Simulation summary

| Crystal | Theory | Minimum bond length from adsorbed-species oxygen to surface rhodium [Å] | Intramolecular C–C bond length of the adsorbed species [Å] | d_C–O of the adsorbed species [Å] |
|---|---|---|---|---|
| CH₃CH(CH₃)O(ads) on Rh(111) | rev-vdW-DF2 | 2.12 | 1.52 | 1.46 |